LiSc2BiO6 (R3), R3 site ordering, fraction of unlike pairs = 12%; MACE-MPA-0 (machine-learned potential); G_Hill: 38.19 GPa; modulus of elasticity (Hill average): 99.74 GPa; elastic stiffness constant C11: 173.8 GPa; elastic stiffness constant C12: 86.10 GPa; elastic stiffness constant C13: 41.58 GPa; elastic stiffness constant C33: 115.9 GPa
Cs2InCl5 (P4/mmm); GGA-PBEsol; G_Hill: 6.32 GPa; modulus of elasticity (Hill average): 16.11 GPa; elastic stiffness constant C11: 20.17 GPa; elastic stiffness constant C12: 2.07 GPa; elastic stiffness constant C13: 6.39 GPa
CrRh6Pt (P4/mmm); SevenNet-l3i5 (machine-learned potential); G_Hill: 87.24 GPa; modulus of elasticity (Hill average): 235.2 GPa; elastic stiffness constant C11: 328.1 GPa; elastic stiffness constant C12: 226.3 GPa; elastic stiffness constant C13: 226.6 GPa; elastic stiffness constant C33: 310.3 GPa
AgCNSe (Pnnm); MACE-MPA-0 (machine-learned potential); G_Hill: 6.87 GPa; modulus of elasticity (Hill average): 18.76 GPa; Poisson's ratio (Hill): 0.364; speed of sound (longitudinal, polycrystalline): 2.936 km/s; aggregate shear-wave velocity V_S: 1.357 km/s; Θ_D (elastic): 158.5 K
Co7Al (Fm-3m); PET-OMat-S (machine-learned potential); G_Hill: 75.85 GPa; modulus of elasticity (Hill average): 194.7 GPa; elastic stiffness constant C11: 202.1 GPa; elastic stiffness constant C12: 123.7 GPa; elastic stiffness constant C44: 117.7 GPa; Poisson's ratio (Hill): 0.283
PdRu6 (R-3m); PET-OMAD-S (machine-learned potential); G_Hill: 162.2 GPa; modulus of elasticity (Hill average): 411.7 GPa; elastic stiffness constant C11: 557.8 GPa; elastic stiffness constant C12: 196.3 GPa; elastic stiffness constant C13: 155.7 GPa; elastic stiffness constant C33: 547.3 GPa
NbMnPt4Al2 (P4/mmm); PET-OMat-S (machine-learned potential) (remark: not the ground state); G_Hill: 55.96 GPa; modulus of elasticity (Hill average): 152.1 GPa; highest Γ-point phonon frequency of the simulation cell: 305.7 cm-1; Poisson's ratio (Hill): 0.359; speed of sound (longitudinal, polycrystalline): 4.364 km/s; aggregate shear-wave velocity V_S: 2.046 km/s
U2PdC2 (I4/mmm); MACE-MPA-0 (machine-learned potential); G_Hill: 62.21 GPa; modulus of elasticity (Hill average): 164.5 GPa; elastic stiffness constant C11: 227.4 GPa; elastic stiffness constant C12: 130.7 GPa; elastic stiffness constant C13: 107.5 GPa; elastic stiffness constant C33: 238.3 GPa
MnRhGa (Pnma); SevenNet-l3i5 (machine-learned potential) (remark: not the ground state); G_Hill: 26.62 GPa; modulus of elasticity (Hill average): 74.39 GPa; Poisson's ratio (Hill): 0.397; speed of sound (longitudinal, polycrystalline): 4.181 km/s; aggregate shear-wave velocity V_S: 1.728 km/s; Θ_D (elastic): 240.8 K
MnAg5 (Amm2); PET-OMat-S (machine-learned potential) (remark: not the ground state); G_Hill: 28.05 GPa; modulus of elasticity (Hill average): 75.86 GPa; Poisson's ratio (Hill): 0.352; speed of sound (longitudinal, polycrystalline): 3.612 km/s; aggregate shear-wave velocity V_S: 1.726 km/s; Θ_D (elastic): 222.7 K
gallium vanadate (Pnc2); GGA-PBEsol; G_Hill: 67.58 GPa; modulus of elasticity (Hill average): 181.4 GPa; Poisson's ratio (Hill): 0.342; speed of sound (longitudinal, polycrystalline): 7.343 km/s; aggregate shear-wave velocity V_S: 3.595 km/s
LiCoN (Pmn21); SevenNet-0 (machine-learned potential); G_Hill: 31.01 GPa; modulus of elasticity (Hill average): 85.02 GPa; Poisson's ratio (Hill): 0.371; speed of sound (longitudinal, polycrystalline): 5.714 km/s; aggregate shear-wave velocity V_S: 2.589 km/s; Θ_D (elastic): 409.5 K